formula	symmetry	system	functional	mean electron mass [m_e]
BiS$_{2}$	C2/m	+1.6% uniaxial strain parallel to [100]	DFT-PBEsol	0.35
Cd$_{5}$S$_{3}$Se$_{2}$	Cm	-	RPBE+D3	0.11